DFT results

Calculations on AlAs (F-43m) at 6.25% Si occupancy of the Al site (1.4×10²¹ Si atoms per cm³) (regularly spaced neutral dopants, constrained to the pristine r2SCAN cell, no SO coupling) with LAK on r2SCAN geometries (remark: not checked against measurements; the Fermi level is uncertain) yield a Fermi level relative to the conduction band minimum of 0.353 eV.

With LAK on r2SCAN geometries, we obtain for ZnO (P63mc) with As on 2.78% of the Zn sites (1.2×10²¹ cm⁻³) (periodic array of neutral dopants, at the undoped r2SCAN lattice, site symmetry m, no spin-orbit coupling) (remark: not checked against measurements; another form is close in energy, and other methods may prefer it) a Fermi level relative to the conduction band minimum of 0.963 eV.

Calculations on CdS:Ga (wurtzite, P63mc) with Ga_Cd on 6.25% of the Cd sublattice, 1.2×10²¹ cm⁻³ (periodic doping, neutral charge state, lattice vectors held at pristine r2SCAN+rVV10 values, SOC off) with HSE06 on r2SCAN geometries (remark: not checked against measurements) yield an εF − εc for the undoped host with a jellium background at matched electron concentration of 1.424 eV.

Calculations on anatase TiO2 (I41/amd) with F on 0.781% of the O sites (4.6×10²⁰ cm⁻³) (periodic array of neutral dopants, at the undoped r2SCAN lattice, no spin-orbit coupling) with LAK on r2SCAN geometries (remark: not checked against measurements) yield a Fermi level relative to the conduction band minimum of 0.201 eV.